DFT (PBE) run on ordered Si₀.₅Ge₂.₅C₂ (space group Cm) finished: average Si nearest-neighbor distance = 2.376 angstrom, average Ge nearest-neighbor distance = 2.050 angstrom